First-principles data

| compound | space group | method | remark | result |
|---|---|---|---|---|
| trigonal AlFeVC | P3̄m1 | r2SCAN | - | largest local spin moment inside an integration sphere 1.69 μB |
| monoclinic Ta₂CuBa₃O₉ | C2/m | HSE06 | - | maximum absolute site-projected moment within Cu spheres 0.79 μB |
| rhombohedral In₄AgSbSe₈ | R3m | r2SCAN+rVV10 | - | electronic density of states at the Fermi level N(E_F) 0.081 per eV per atom |
| orthorhombic Nb₂Ta₃B₆ | Cmmm | r2SCAN | - | real part of the dielectric function at 633 nm -1.5; dielectric loss factor ε″ at 633 nm wavelength 20 |
| α-TaK₂F₇ | - | r2SCAN | - | SOC-corrected cohesive energy 5.01 eV atom⁻¹ |
| Sc4MgAg3 | Pmmm | r2SCAN | - | enthalpy of formation -0.20 eV atom⁻¹ |
| rhombohedral AlAu₂Ca | R3̄m | r2SCAN | - | closest Au–Al contact distance 2.64 Å; closest Ca–Au contact distance 3.14 Å |
| monoclinic Sn₄Se₃S₂ | C2/m | r2SCAN+rVV10 | - | width of the photon-energy range with hyperbolic dispersion 0.00 eV; average interband ε₂ between 800 and 2500 nm 16 |
| orthorhombic Al₄NiCa | Cmcm | r2SCAN | - | width of the photon-energy range with hyperbolic dispersion 0.00 eV; average interband ε₂ between 800 and 2500 nm 39 |
| scheelite-type Mo₂NdNaO₈ | - | r2SCAN shifted to the HSE06 gap | 4f levels left out | direct absorption edge (α = 1 μm⁻¹) 4.95 eV; calculated blueshift of the absorption onset from the bandgap 0.10 eV; direct absorption edge (α = 10 μm⁻¹) 5.30 eV; optical absorption coefficient for vertical transitions at a wavelength of 589 nm 0.00 per μm; theoretical maximum power conversion efficiency of a 0.5 μm thick solar cell from direct absorption 0.0 % |
| triclinic C₆H₉F₆NdO₉ | P1̄ | r2SCAN+rVV10 | - | average electron effective mass 3.00 m_e |
| cubic ZnCu₃Te₄ | P4̄3m | r2SCAN | - | unscreened Drude ħω_p 4.06 eV; energy of the lowest plasmon mode 2.15 eV; width of the transparent region above the plasmon frequency 0.00 eV; −ε_1/ε_2 at 633 nm 1.4; total solar absorptance of an opaque surface 42 %; visible light transmission (VLT) through a 10 nm film 85 % |
| tetragonal Cu₂TmGe₂ | I4/mmm | r2SCAN | - | bulk modulus B 115 GPa |
| SrMg3Ag2 | P6/mmm | r2SCAN | - | closest Mg–Ag contact distance 2.86 Å; closest Sr–Ag contact distance 3.52 Å |
| CeGaSe2 | P21/m | HSE06 | - | calculated min. direct gap 2.28 eV |
| rhombohedral InBiSe₂ | R3m | r2SCAN+rVV10 | - | n(Bi 6s) per atom summed over filled states 2.0; occupied Bi 6s band center relative to the valence band maximum -10.91 eV; n(Bi 6p) per atom summed over filled states 2.3; n(In 5s) per atom summed over filled states 1.8; occupied In 5s band center relative to the valence band maximum -3.66 eV; n(In 5p) per atom summed over filled states 1.1 |